Calculated properties

cubic ScFeCo₂ (space group Fm-3m), (1 1 0)-oriented surface by DFT (r2SCAN) -> surface energy σ 2.05 J/m²
tetragonal GaSnBi (space group I4mm), (1 1 0)-oriented surface by r²SCAN+rVV10 -> electron work function 4.04 eV
LaAu2Zn3 (space group P6/mmm) by DFT (r2SCAN) -> shear modulus μ 37 GPa, Young's modulus (Y) 99 GPa
pyrochlore gadolinium ruthenate, (1 1 0)-oriented surface by DFT (r2SCAN) -> electron work function 4.20 eV
monoclinic AgPtO₂ (space group P2/m) by hybrid DFT (HSE06) -> calculated VBM–CBM gap 1.58 eV
β-silver metavanadate (space group Cm) by hybrid DFT (HSE06) -> calculated VBM–CBM gap 2.74 eV
rhombohedral Ba₂Pd₇ (space group R-3m) by DFT (r2SCAN) -> bulk modulus B0 98 GPa
orthorhombic (NO₂)TaF₆ (space group Cmmm) by the Bethe-Salpeter equation for an X-ray absorption spectrum (on r²SCAN's bands) (remark: at one of F's 2 sites) -> BSE-calculated cross-section σ at the first peak of the fluorine K-edge NEXAFS spectrum 1.58 Mb
orthorhombic NaBa₂O (space group Cmme) by r²SCAN+rVV10 -> density 2.93 g/cm^3, energy above the lowest-energy combination of other phases -7 meV per atom, cohesion energy 3.53 eV atom⁻¹, density of states at the Fermi level 0.49 per eV per atom
rhombohedral MnGe₂Se₄ (space group R-3m) by DFT (r2SCAN) -> cell volume per atom 22.5 Å^3/atom
monoclinic BaV₃O₈ (space group P2₁/m) by r²SCAN+U, from the elastic constants -> compressional wave speed in the polycrystal 5.21 km/s, transverse elastic wave velocity vt of the polycrystalline material 2.77 km/s, Debye temperature θD calculated from elastic constants 376 K
rhombohedral Mn₂CrSbO₆ (space group R3), temperature: 300, mass of: Mn, mass: 220.0 by Boltzmann equation in the hybrid HSE06, with Mn's mass set to 220 (remark: without scattering by spins) -> lattice thermal conductivity along the b axis at 300 K from the Boltzmann transport equation in HSE06 with the atomic mass of one element changed 7.34 W/mK, κph parallel to c at 300 K from the Peierls–Boltzmann equation at the HSE06 level, with one element assigned a different mass 5.78 W/mK
triclinic HgC₄F₆ (space group P-1) by hybrid DFT (HSE06) -> calculated VBM–CBM gap 4.97 eV
tetragonal ScTiSb (space group P4/nmm) by r²SCAN+rVV10 -> total magnetic moment per atom 0.00 Bohr magnetons per atom
orthorhombic CaLu₂O₄ (space group Cmcm) by PBE0 -> formation enthalpy -3.45 eV atom⁻¹
orthorhombic Sc₃Ir₄Al (space group Pmmm) by DFT (r2SCAN) -> resistivity ρ at 300 K 6.0 micro-ohm cm